Calculated properties

Within rev-vdW-DF2, titanium–ligand bond scission Ti(N(CH3)2)* → Ti* + N(CH3)2* on N/Ti-terminated TiN(100) (remark: this method missed its lab check; an earlier saddle may be higher) is found to have a forward activation barrier from the adsorbed reactant of 1.35 eV. SiHCH3* dissociation to CH3* and SiH* on the silicon-terminated hexagonal MoSi2(10-11) surface was studied in rev-vdW-DF2 (remark: this method missed its lab check), where its forward activation barrier from the adsorbed reactant equals 1.11 eV. Within RPBE//rev-vdW-DF2, Ta(HI)(NH)* → Ta(NH)* + HI* on the N-terminated ε-TaN(10-11) surface is found to have a forward activation barrier from the adsorbed reactant of 0.91 eV. Within RPBE//rev-vdW-DF2, CH2CH* → CH2C* + H* on the Si-terminated Mo5Si3(110) surface (remark: the barrier may be too low, as DFT didn't follow the whole path) is found to have a forward activation barrier from the adsorbed reactant of 0.87 eV. Within r2SCAN+rVV10//rev-vdW-DF2, the reaction Ru(dmbd)(CO)3* → Ru(CH3C(CH)C(CH2)CH3)(CO)3* + H* on Ru(0001) precovered with 3.8 NH per nm² (1.59 nm² cell, dmbd: 2,3-dimethylbutadiene) (remark: the same calculation in rev-vdW-DF2 missed its lab check on clean surfaces' barriers; DFT didn't follow the whole path) is found to have a forward activation barrier from the adsorbed reactant of 0.59 eV, an apparent activation energy relative to the gas-phase reactant of -3.13 eV and a TS energy shift, covered minus clean surface, gas-referenced of 1.09 eV. loss of one H atom from adsorbed Ti(CH3)2 to the surface, forming Ti(CH2)(CH3)* and H*, on Si-terminated TiSi2 (C54) (111) was studied in optB88-vdW//rev-vdW-DF2 (remark: the same calculation in rev-vdW-DF2 missed its lab check), where its forward activation barrier from the adsorbed reactant equals 1.05 eV. Within r2SCAN+rVV10//rev-vdW-DF2, SiH2F2(a) → SiHF2(a) + H(a) on the Si-terminated (112) face of the tetragonal polymorph of WSi2 (remark: the same calculation in rev-vdW-DF2 missed its lab check) is found to have a forward activation barrier from the adsorbed reactant of 0.30 eV and an apparent activation energy relative to the gas-phase reactant of 0.03 eV. Within rev-vdW-DF2, SiCl3CH3* → SiCl2CH3* + Cl* on the Si-terminated Mo3Si(110) surface (remark: this method missed its lab check) is found to have a forward activation barrier from the adsorbed reactant of 0.33 eV and an apparent activation energy relative to the gas-phase reactant of -0.15 eV. Within r2SCAN+rVV10//rev-vdW-DF2, decomposition of adsorbed Si(CH3)2 to adsorbed SiCH3 and adsorbed CH3 on the Mo(110) surface (remark: the same calculation in rev-vdW-DF2 missed its lab check) is found to have a forward activation barrier from the adsorbed reactant of 0.22 eV. the elementary step OC(O)CFO* + * → CFC(O)O* + O* on Cu(111) was studied in RPBE//rev-vdW-DF2, where its forward activation barrier from the adsorbed reactant equals 2.97 eV. Within RPBE//rev-vdW-DF2, the transformation of surface-bound Mo(NH3)Cl5 into surface-bound Mo(HCl)(NH2)Cl4 on the Mo/N-terminated (001) facet of β-phase Mo2N (remark: only an estimate, as no saddle converged; the top lies below the separated reactants or products) is found to have a forward activation barrier from the adsorbed reactant of 1.85 eV. Within RPBE//rev-vdW-DF2, the CHOH* → CH* + OH* step on the Al-terminated (110) facet of γ-TiAl is found to have a forward activation barrier from the adsorbed reactant of 0.02 eV. Within optB88-vdW//rev-vdW-DF2, the elementary step CH3NC* → CH3N* + C* on RuAl(100) with Al termination (remark: the same calculation in rev-vdW-DF2 missed its lab check) is found to have a forward activation barrier from the adsorbed reactant of 1.21 eV. the surface dissociation step AlClI3* + * → AlClI2* + I* on Al/Rh-terminated RhAl(110) was studied in rev-vdW-DF2 (remark: this method missed its lab check; the saddle is mainly another motion than the bond's breaking; further bonds break past the saddle), where its forward activation barrier from the adsorbed reactant equals 0.10 eV. the elementary step CH2CHCHC* + * → CHCHCHC* + H* on Rh(211) was studied in rev-vdW-DF2 (remark: this method missed its lab check), where its forward activation barrier from the adsorbed reactant equals 0.59 eV. SiClF2(ads) → SiClF(ads) + F(ads) on Ni-terminated δ-Ni2Si(100) (axes b < a < c) was studied in optB88-vdW//rev-vdW-DF2 (remark: the same calculation in rev-vdW-DF2 missed its lab check), where its forward activation barrier from the adsorbed reactant equals 1.04 eV. the reaction IrO(MeCp)* → IrO* + (MeCp)* on Ir(211) was studied in optB88-vdW//rev-vdW-DF2 (remark: the same calculation in rev-vdW-DF2 missed its lab check), where its forward activation barrier from the adsorbed reactant equals 0.30 eV. the reaction SiH3N(C(CH3)(NCH3))(CH3)* → SiH2N(C(CH3)(NCH3))(CH3)* + H* on Co/Si-terminated CoSi(100) was studied in rev-vdW-DF2 (remark: this method missed its lab check; it probably has a faster way to split), where its forward activation barrier from the adsorbed reactant equals 0.05 eV and its apparent activation energy relative to the gas-phase reactant equals -2.68 eV. the surface dissociation step AlHBr* + * → AlH* + Br* on Al/Sc-terminated Al3Sc(111) was studied in RPBE//rev-vdW-DF2, where its forward activation barrier from the adsorbed reactant equals 0.35 eV. the reaction RhCp(CO)2* → Rh(CO)2* + (Cp)* on Si-terminated MnP-type RhSi(011) (axes b < a < c) was studied in rev-vdW-DF2 (remark: this method missed its lab check; the saddle is mainly another motion than the bond's breaking), where its forward activation barrier from the adsorbed reactant equals 0.34 eV and its apparent activation energy relative to the gas-phase reactant equals -1.63 eV. the reaction Al(C2H5)2(Cp)* → Al(C2H5)2* + (Cp)* on Al-terminated θ-CuAl2(001) was studied in RPBE//rev-vdW-DF2 (remark: the reactant is unbound in this method, so this means little), where its forward activation barrier from the adsorbed reactant equals 0.12 eV. the reaction CHCHCHCHCH* → CHCHCH* + C2H2* on Ni/Si-terminated NiSi(111) was studied in r2SCAN+rVV10//rev-vdW-DF2 (remark: the same calculation in rev-vdW-DF2 missed its lab check), where its forward activation barrier from the adsorbed reactant equals 0.92 eV. the decomposition of surface-bound COOH to surface-bound CO and OH on silicon-terminated NiSi2(111) was studied in r2SCAN+rVV10//rev-vdW-DF2 (remark: the same calculation in rev-vdW-DF2 missed its lab check), where its forward activation barrier from the adsorbed reactant equals 0.73 eV. the surface reaction Al(acac)Cl(ads) → AlCl(ads) + acac(ads) on the Al/Co termination of CoAl(110) (acac: acetylacetonate) was studied in rev-vdW-DF2 (remark: this method missed its lab check; the program warned about an electronic state; DFT didn't follow the whole path), where its forward activation barrier from the adsorbed reactant equals 0.78 eV.